Formula  Symmetry  System  Method  Remark  Result
Li2Sn5  No. 127  r2SCAN lattice parameters and atomic positions  PBEsol + Boltzmann transport with a constant relaxation time  the same calculation in r2SCAN missed its lab check on Hall coefficients for a constant mean free path; a component's sign depends on the scattering that is assumed  ordinary Hall coefficient for B ∥ a and ωcτ ≪ 1 at 295 K (RH < 0 for electrons) 0.161 ×10⁻¹⁰ m³/C; RH (ordinary, B → 0, B ∥ c, T = 295 K, negative if electron-like) 0.590 ×10⁻¹⁰ m³/C; ordinary Hall effect (OHE) coefficient averaged over orientations at 295 K (weak field, negative for electrons) 0.304 ×10⁻¹⁰ m³/C
La3Cd2As6  No. 12  crystal structure from r²SCAN, cell edges b, c, a in order of increasing length  PBEsol + Boltzmann transport with a constant mean free path  the same calculation in r2SCAN missed its lab check; the mean Hall coefficient's sign depends on the scattering that is assumed; so anisotropic that a polycrystal's value can lie far from the mean; numerically unsure, as it hardly conducts in one direction  ordinary Hall effect (OHE) coefficient averaged over orientations at 295 K (weak field, negative for electrons) -15.2 ×10⁻¹⁰ m³/C